DFT results

Task: estimate the r2SCAN+rVV10 result for InCaSb (space group Cmcm).
Answer: net magnetic moment μ 0.00 Bohr magnetons per atom

Q: What does hybrid DFT (HSE06) give for Cu2CdGeTe2Se2 (space group C2)?
A: The theoretical Eg^dir is 0.79 eV and the theoretical electronic band gap Eg with SOC included is 0.66 eV.